First-principles data

Task: estimate the r2SCAN result for CdAu2SnS4 [P2/c].
Answer: K0 61 GPa

Q: What does HSE06 give for Tl2Ca2Pb2Mg3Ge4S16 [I-42d]?
A: The V/N is 24.1 Å3/atom.